Computed values

- reaction Al(CH3CH(CH2)CH3)3(g) + Co(CH2CHCH2)(CO)3(g) → CoAl(s) + 3 CH3C(CH2)CH3(g) + 3/2 C2H2(g) + 3 CO(g) + 5/2 H2(g): ωB97M-V with measured sublimation enthalpies and rev-vdW-DF2's formation energy of the solid (remark: this method missed its lab check) reaction enthalpy at 298 K 3.98 eV
- 5.7 HCl/nm² adsorbed on hydroxylated monoclinic HfO₂(001) with an initial bridging-OH coverage of 7.6 nm⁻², removal of one surface atom as HfCl4(g), 1.05 nm² supercell: RPBE//r2SCAN+rVV10 (remark: not checked against measurements; a rebuilt layer, which a real surface needn't reach; an upper bound) removal energy (at the easiest site found, with any ligands taken from the surface) 0.03 eV
- V atom inserted into amorphous SiO₂, charge state +1, ground-state site in each structural model, averaged over models: r²SCAN (remark: a learned potential made the glass) Bader charge of V 0.95 e, net spin moment 4 μB
- a shorted capacitor of tetragonal (P4mm) KNbO3 (001) between Ru-ended RuAl(001) electrodes, 17 cation planes thick, ending in NbO2, CsCl-type RuAl strained to fit the film, abrupt single-domain model: PBEsol on r2SCAN+rVV10 geometries (remark: the same calculation in HSE06 missed its lab check; the electrode is strained by up to 5.8%; sensitive to the k-mesh; carriers spilled into the film in r2SCAN+rVV10, so barriers and fields reflect a pinned band edge, not the interface) electron barrier (interface that the polarization points away from) 0.33 eV, electron barrier (interface that the polarization points toward) -0.42 eV, hole barrier (interface that the polarization points away from) 1.21 eV, hole barrier (interface that the polarization points toward) 1.96 eV
- amorphous In-Ga oxide (In:Ga = 1:1), O atom (bonded to 2 In and 1 Ga at 1.92 to 2.24 Å), defect-free, quenched sample 1: r²SCAN (remark: such values missed their lab check; a learned potential made the glass) quadrupole coupling C_Q of ¹⁷O 3.76 MHz, field-gradient asymmetry η 0.26
- HfZrO₄ (Pc), cobalt incorporated on the hafnium sublattice (Co_Hf), total magnetic moment 5 μB for q = 0 and 4 μB for q = -1: r²SCAN (remark: the same atoms are lower as another defect; the spin is unsure; the host also self-traps holes; such energies were too low in their lab check) vertical photoionization energy (hole release from charge 0) 1.28 eV
- non-crystalline InGaZnO₄ formed by cooling at 270 kelvin per picosecond, O atom (bonded to 2 In and 2 Zn; 3.61 Å from the defect) at an O vacancy (charge +2; the missing O was bonded to 1 In, 1 Ga and 1 Zn; nearest metals In at 2.6 Å, Zn at 2.7 Å, Zn at 2.8 Å, Ga at 2.9 Å and In at 3.1 Å): LAK on r2SCAN geometries (remark: such values missed their lab check; a learned potential made the glass; includes a lasting rearrangement of the glass) quadrupole coupling C_Q of ¹⁷O 2.61 MHz
- gas-phase reaction Zr(nBu)(NMe2)3 → ZrH(NMe2)3 + C4H8, C4H8: 1-butene: r2SCAN-D4//PBE0-D3(BJ) (remark: not checked against measurements) reaction enthalpy at 298 K 111.9 kJ/mol
- amorphous SiO₂ film surface with an areal OH density of 4.1/nm², reaction O-H* + HfCp2Cl2 → O-Hf(C5H5)2Cl* + HCl (HfCp2Cl2 = dichlorobis(cyclopentadienyl)hafnium) at a full inhibitor layer of acetic acid (bound by AcOH + OH* → C2H3O2* + H2O; 3.4 per nm²), less one molecule per cell,, surface cell area 1.45 nm²: r2SCAN+rVV10 (remark: an unconfirmed saddle; one patch of a glass that a learned potential made; the slab has a lower form) Bader charge of the reacting O atom at the transition state -1.49 e, Bader charge of the reacting H atom at the transition state 0.49 e, Bader charge of the reacting Hf atom at the transition state 2.31 e, Bader charge of the reacting Cl atom at the transition state -0.55 e
- bare C54-TiSi2(001), surface Si atom (bonded to 2 Si and 4 Ti; 0.1 Å below the surface's top heavy atom; one of 16 alike): r2SCAN ΔSCF on r2SCAN+rVV10 geometries (remark: its lab check passed, but had no case like this; the thin slab distorts; the surface is metastable, as it has a lower form) core-level Si 2p3/2 binding energy (from the Fermi level, calibrated to one measured line) 99.04 eV, core-level Si 2p3/2 binding-energy shift (relative to the substrate's own line) 0.07 eV, initial-state part of the Si 2p3/2 shift (relative to the substrate's own line) 0.28 eV, final-state (screening) part of the Si 2p3/2 shift (relative to the substrate's own line) -0.21 eV
- bare Ru(0001) surface, reaction [C6H6N]* + Ru(C6H6)(chd) → [C6H6N]Ru(C6H6)* + chd (Ru(C6H6)(chd) = (benzene)(1,3-cyclohexadiene)ruthenium) at a full inhibitor layer of aniline (bound by aniline → C6H6N* + ½ H2; 1.9 per nm²), supercell area 1.57 nm², p_gas = 10 Pa: transition-state theory on rev-vdW-DF2//r2SCAN+rVV10 (remark: not checked against measurements; a spectator ligand has slipped on or left its metal; from a constrained structure, not a true saddle; the true top may be higher; with estimated vibrations) log10 of the net rate per site in s⁻¹, ignoring competing reactions (150 °C) -8.0, log10 of the net rate per site in s⁻¹, ignoring competing reactions (250 °C) -6.7, log10 of the net rate per site in s⁻¹, ignoring competing reactions (350 °C) -5.8
- amorphous InGaZnO_x (In/Ga/Zn molar ratio 4/2/3), In atom (neighbours O at 2.14, 2.15, 2.16, 2.17, 2.21 and 2.27 Å; nearest metal Zn at 3.20 Å; 4.55 Å from the defect) at an O vacancy (charge +1; the missing O was bonded to 2 In and 2 Zn; nearest metals In at 1.9 Å, Zn at 2.2 Å, In at 2.3 Å, Zn at 2.6 Å and In at 3.4 Å): r²SCAN (remark: not checked against measurements; a learned potential made the glass; this method's Ga and In couplings were 30 to 70% too small in two measured radicals; the isotropic part lacks core polarization; this form is never the stable one in HSE06) isotropic ¹¹⁵In hyperfine coupling 42.2 MHz, principal ¹¹⁵In hyperfine value (smallest in size) 40.0 MHz, principal ¹¹⁵In hyperfine value (middle in size) 40.3 MHz, principal ¹¹⁵In hyperfine value (largest in size) 46.2 MHz
- gas-phase dissociative attachment (e + WO(OH) → OH⁻ + WO): CCSD(T)//ωB97X-D3(BJ) (remark: not checked against measurements; a ground state's spin is unsure) thermochemical threshold energy at 0 K 2.95 eV
- Al(CH₃)Cl₂* → Al(CH₃)Cl* + Cl* on the Al-terminated θ-CuAl₂(001) surface: harmonic transition-state theory on rev-vdW-DF2 (remark: this method missed its lab check on barriers) log10 of the forward rate constant in s⁻¹ (200 °C) 9.9, log10 of the forward rate constant in s⁻¹ (300 °C) 10.4, log10 of the forward rate constant in s⁻¹ (400 °C) 10.8, log10 of the backward rate constant in s⁻¹ (300 °C, per site at unit coverages) 10.8, log10 of the reaction probability per collision from the gas (300 °C) 0.0
- 2H-AlN, arsenic incorporated on the nitrogen sublattice (As_N): DD-RSH-CAM zero phonon line (electron capture at charge +1) 4.61 eV, relaxation energy (electron capture at charge +1) 0.72 eV, mean phonon energy (electron capture at charge +1) 78 meV, lower bound on the Huang Rhys factor (electron capture at charge +1) 9.3, classical barrier to nonradiative capture (electron capture at charge +1) 5.26 eV, emission peak if radiative (electron capture at charge +1) 3.89 eV
- CH₃I* → CH₃* + I* on the Si-terminated CoSi₂(111) surface: harmonic transition-state theory on rev-vdW-DF2 (remark: this method missed its lab check on barriers) log10 of the forward rate constant in s⁻¹ (200 °C) 5.6, log10 of the forward rate constant in s⁻¹ (300 °C) 6.9, log10 of the forward rate constant in s⁻¹ (400 °C) 7.8, log10 of the backward rate constant in s⁻¹ (300 °C, per site at unit coverages) -5.6, log10 of the reaction probability per collision from the gas (300 °C) -4.7
- CaF₂ (Fm3̄m), interstitial magnesium atom (Mgᵢ): r2SCAN with HSE06 band edges (remark: a lower state may be missing; the guest may have taken a host atom's site; the carriers may be the host's own; the host's gap may be too narrow) transition level above valence band (+2/0) 8.07 eV, transition level below conduction band (+2/0) 1.37 eV
- an O vacancy near the interface of amorphous HfO2 on amorphous InGaZn4O7, 1.8 Å into the amorphous HfO2 from interface 2, at a site bonded to 3 Hf, Fermi level at the VBM of amorphous InGaZn4O7, against O2 molecules: r²SCAN (remark: one site in one model; the defect moves or rebonds away from this site; a lower structure may be missing; not checked against measurements) formation energy (charge +2) -0.78 eV
- HF-induced splitting of Si(OH)₃-OSiH₃ (SiO₂ model cluster) at its Si–O bond under aqueous conditions, no further explicit waters, etchant at 1 mol/L, associative path: DLPNO-CCSD(T)/CBS//B3LYP-D4 plus ωB97M-V/SMD solvation (remark: this method missed its lab check) Gibbs energy of the reactant complex relative to the separated reactants (25 °C) 10.4 kJ/mol, Gibbs energy of the first transition state relative to the separated reactants (Si-F forms and H transfer, 25 °C) 107.4 kJ/mol, Gibbs energy of the intermediate relative to the separated reactants (adduct, 25 °C) 9.8 kJ/mol, Gibbs energy of the second transition state relative to the separated reactants (Si-O breaks and H transfer, 25 °C) 102.6 kJ/mol, Gibbs energy of the product complex relative to the separated reactants (25 °C) -3.7 kJ/mol
- FE-phase ZrO₂ (Pca21) with [Y] = 6.25% of cation sites, compensating [V_O] = 1.56% of O sites and the dopants filling consecutive cation c-planes one by one, free of stress, Zr₃₀Y₂O₆₃ per cell, coherent 180° polarization switching through the tetragonal (t) phase: GGA-PBEsol (remark: the same calculation in r2SCAN+rVV10 missed its lab check; real films switch at far lower fields) intrinsic coercive field from the path's steepest slope (forward) 5.0 MV/cm, intrinsic coercive field from the path's steepest slope (backward) 5.1 MV/cm
- ZB GaAs, interstitial phosphorus atom (Pᵢ), lowest-energy state along the hop path: GGA-PBEsol (remark: a rival form or path lies close; the same calculation in r2SCAN missed its lab check) relaxation volume (charge +1, Fermi level at the valence band top) 24.9 Å³, relaxation volume (charge +1, Fermi level at the conduction band bottom) 42.1 Å³
- polar orthorhombic (Pca21) HfO₂ with Pb on 6.25% of the cation sites and compensating vacancies on 3.12% of the O sites, cell and ions relaxed to zero stress, single Hf₃₀Pb₂O₆₂ SQS cell: r2SCAN+rVV10 (remark: not checked against measurements) Hill bulk modulus 196 GPa, Hill shear modulus 106 GPa
- gas-phase reaction SiHCl₃ + HI → SiCl₃I + H₂: PBE0-D3(BJ)//ωB97X-D3(BJ) (remark: the same calculation in ωB97M-V missed its lab check on activation energies) activation enthalpy at 298 K (from separated reactants, singlet path) 161.9 kJ/mol
- Ir (Fm3̄m), randomly located oxygen interstitial defects (O_i), 5.8 defects per 100 lattice sites: GGA-PBEsol root-mean-square displacement of the atoms from their lattice sites 0.15 Å, largest principal strain against the perfect crystal at equal volume (in any cell, uncertain by up to 2 points) 0.2 %, mean number of Ir neighbors of an interstitial 4
- free-standing (101) slab of tetragonal (P42/nmc) ZrO₂ with 3 cation layers, orientation given for a 3.6 × 3.6 × 5.2 Å bulk cell, uncapped film at its equilibrium in-plane lattice constants, areas referred to the as-cut film: r2SCAN+rVV10 (remark: this method missed its lab check; the film left that phase as it relaxed, and what it became depends on the search) change from the bulk in the spacing between cation layers 1 and 2 (counted from the surface, mean of both faces) 2.9 %
- gaseous Me2S2, name: dimethyl disulfide: PBE0-D3(BJ)//ωB97X-D3(BJ) vertical ionization energy 8.75 eV, adiabatic ionization energy 7.86 eV
- amorphous indium-zinc oxide (1:2 In:Zn), O atom (bonded to 1 In and 2 Zn; to 2 In and 2 Zn without the defect; 2.53 Å from the defect) at interstitial H (charge -1; as H on metal; nearest metals Zn at 1.7 Å, Zn at 1.8 Å, In at 2.1 Å, Zn at 3.1 Å and Zn at 3.7 Å): r²SCAN (remark: such values missed their lab check; a learned potential made the glass; usually not the lowest form at this charge) quadrupole coupling C_Q of ¹⁷O 4.23 MHz, field-gradient asymmetry η 0.17
- W₅Si₃ (I4/mcm), vacancy on the silicon sublattice (V_Si), site with 4 equivalent positions in the cell and 422 symmetry: PBEsol + dilute-defect thermodynamics with r2SCAN vibrations (remark: the same calculation in r2SCAN missed its lab check on diffusion in compounds) log10 of the equilibrium concentration per lattice site at 400 °C (stoichiometric crystal) -8.1, log10 of the equilibrium concentration per lattice site at 400 °C (0.2 at.% excess Si) -11.8, log10 of the equilibrium concentration per lattice site at 400 °C (0.2 at.% excess W) -6.3
- isolated H⁰–Ne⁰ atom pair, lowest electronic state found, relative to the separated-atom limit: scalar-relativistic r2SCAN (remark: not checked against measurements) interaction energy (0.6 Å apart) 13.98 eV, interaction energy (0.7 Å apart) 8.726 eV, interaction energy (0.8 Å apart) 6.042 eV, interaction energy (0.9 Å apart) 4.444 eV, interaction energy (1 Å apart) 3.326 eV, interaction energy (1.1 Å apart) 2.478 eV
- TiAl3-type TaGa₃, crystal structure from r2SCAN: r2SCAN + Boltzmann transport with a constant mean free path (remark: this method missed its lab check; the mean Hall coefficient's sign depends on the scattering that is assumed; the bands' parts of the mean Hall coefficient nearly cancel, so unequal scattering could change even its sign) ordinary weak-field Hall coefficient at 295 K (negative if electron-like) (field along a) -15.8 ×10⁻¹⁰ m³/C, ordinary weak-field Hall coefficient at 295 K (negative if electron-like) (field along c) 16.2 ×10⁻¹⁰ m³/C, ordinary weak-field Hall coefficient at 295 K (negative if electron-like) (averaged over directions) -5.16 ×10⁻¹⁰ m³/C
- CoCl2(10-14), reaction Co(TMEDA)* + 2 Cl* → Co vacancy + CoCl2(TMEDA)(g) (TMEDA = tetramethylethylenediamine) at a top Co atom (originally bonded to 5 Cl), 1.49 nm² cell: r2SCAN+rVV10 (remark: not checked against measurements) desorption energy of the etch product 2.13 eV
- Al (Fm3̄m), (111) cleavage through a layer of substitutional P on Al sites, P coverage 3.63 atoms nm⁻² or 1 per 4 primitive 1×1 cells, no net cell charge, cleavage through a 2.30 Å interlayer gap, P on the relaxed free surface after separation: r²SCAN work function (of the face with P) 4.36 eV